First-principles data

Ge2MgO5(100) surface (P-1, #2), O-terminated, with Mg beneath; DFT-r2SCAN; outer atoms move out from slab middle (O): -0.22 Å
lead monosulfide (PbS) (Pnma, #62); DFT-HSE06; calculated layer band gap: 2.36 eV
2H delafossite silver cobaltite(10-11) surface, terminated by half a layer of Co, with O beneath, from the bulk band edges; DFT-HSE06; ionization potential: 5.7 eV
ZnS (F-43m), Ge migration by the interstitial mechanism, zinc-blende, charge +2; DFT-r2SCAN (remark: The lowest form's or the saddle's largest moves, in the smaller cell and then in HSE06, add up to over 0.8 Å, so HSE06's value is less sure); migration barrier (in all three dimensions): 0.45 eV
SrTe, Schottky pair, rock-salt; DFT-HSE06 (remark: not checked against measurements); formation energy (far apart and fully charged): 4.58 eV
pyrochlore Sc2Si2O7 (Fd-3m), Sc on Si's site; r2SCAN with HSE06 band edges (remark: further charges may be stable); emission width at 300 K (electron capture at charge 0): 0.79 eV
Ga5Mn2(100) surface (P4/mbm, #127), terminated by half a layer of Ga, with Ga and Mn beneath; DFT-r2SCAN; work function: 4.4 eV
diantimony tritelluride (Sb2Te3) (C2/m, #12), Al dopant on a Sb site (Al_Sb), 4i site, fractional coordinates 0.24, 0, 0.68, growth regime where this defect forms most readily; r2SCAN+rVV10 with HSE06 band edges (remark: further charges may be stable); formation energy with Fermi level at valence band top (charge 0): 0.43 eV; formation energy with Fermi level at valence band top (charge -2): 0.73 eV